Computed values

* amorphous SiO2 with 4.1×10¹⁴ OH/cm², reaction O-H* + Hf(NMe2)4 → O-Hf(NMe2)3* + HNMe2 (Hf(NMe2)4 = tetrakis(dimethylamido)hafnium) at a full inhibitor layer of CF3COOH (bound by CF3COOH + OH* → C2O2F3* + H2O; 3.4 per nm²), less one molecule per cell,, 1.45 nm² periodic slab, gas held at 10 Pa: transition-state theory on HSE06-D3(BJ)//r²SCAN+rVV10 (remark: not checked against measurements; from a constrained structure, not a true saddle; one patch of a glass that a learned potential made; the slab has a lower form; with estimated vibrations) log10 of the forward rate constant from the adsorbed state (s⁻¹) at 250 °C 3.9
* bare Ru(0001), reaction HfCp(NMe2)3 → C11H22HfN3* + H* (by C-H scission; HfCp(NMe2)3 = (cyclopentadienyl)tris(dimethylamido)hafnium) at a full inhibitor layer of butylphosphonic acid (bound by BuPO3H2 → PC4H10O3* + ½ H2; 5.7 per nm²), 1.57 nm² cell, gas at 10 Pa: transition-state theory on optB88-vdW//r²SCAN+rVV10 (remark: not checked against measurements; a surface atom is drawn up, over an unknown barrier; from a constrained structure, not a true saddle; the reference layer relaxed to a lower form; with estimated vibrations) log10 of the forward rate constant from the adsorbed state (s⁻¹) at 250 °C -71.1
* clean W(110), reaction [C5H14NSi]* + HfCp2Cl2 → Cl* + [C5H14NSi]Hf(C5H5)2Cl* (HfCp2Cl2 = dichlorobis(cyclopentadienyl)hafnium) at a full inhibitor layer of (dimethylamino)trimethylsilane (bound by SiMe3(NMe2) → SiC5H14N* + ½ H2; 2.0 per nm²), 1.48 nm² periodic slab, gas held at 10 Pa: transition-state theory on optB88-vdW//r²SCAN+rVV10 (remark: not checked against measurements; the top may be a constrained point on the way into the layer; with estimated vibrations) log10 of the forward rate constant from the adsorbed state (s⁻¹) at 250 °C 1.2
* pristine (100) surface of TiN, reaction [C4H9S]* + HfCl4 → Cl* + [C4H9S]HfCl3 at a full inhibitor layer of butanethiol (bound by BuSH → C4H9S* + ½ H2; 5.6 per nm²), 1.78 nm² periodic slab, gas held at 10 Pa: transition-state theory on rev-vdW-DF2//r²SCAN+rVV10 (remark: not checked against measurements; from a constrained structure, not a true saddle; the reference layer relaxed to a lower form; the top may be a constrained point on the way into the layer; with estimated vibrations) log10 of the forward rate constant from the adsorbed state (s⁻¹) at 250 °C -15.7